r2SCAN predicts that the (101) surface of YFe2Si2 [I4/mmm] (ending in Fe over Si) has an electron work function of 4.44 eV.
r2SCAN gives the (001) surface of Cu2GaAl3 [P-4m2] (ending in Cu over 2 Al) an electron work function of 3.96 eV.
r2SCAN predicts that Ge and Zr on each other's sites in Zr3Ge [P42/n] (charge: 0) has a formation energy of a close antisite pair of 3.03 eV.
RPA+ on r²SCAN's orbitals predicts that S diffusing interstitially in wurtzite zinc oxide (doubly positive) (remark: this method missed its lab check) has an energy barrier for diffusion within the (0 0 1) plane of 1.00 eV.
r²SCAN with HSE06 band edges gives a N atom occupying an O lattice site in Bi2 O7 Si2 [C2/m] (Wyckoff 8j, (x, y, z) = (0.25, 0.15, 0.25), defect E_f minimized over growth conditions) (remark: further charges may be stable) a formation energy ΔE_f with the Fermi level at the center of the bandgap of 2.32 eV.
HSE06 gives a (010)-oriented surface of N2 O3 Zr3 [Cm] (terminated by N2 O3 Zr3 over N2 O3 Zr3, from the bulk band edges) an ionization potential of 5.82 eV.
r²SCAN with HSE06 band edges predicts that S vacancy in defect chalcopyrite ZnGa2S4 [I-4] (in the growth that favours it most) (remark: further charges may be stable) has a defect formation energy at the valence band maximum (q = +2) of -0.74 eV, a defect formation energy at the valence band maximum (q = +1) of 0.92 eV, a defect formation energy at the valence band maximum (q = 0) of 1.74 eV, a defect formation energy at the valence band maximum (q = -1) of 4.65 eV and a defect formation energy at the valence band maximum (q = -2) of 7.44 eV.
r²SCAN+U predicts that Ni5 O6 [C2/m] has a nearest-neighbour Ni–O distance of 1.88 angstrom.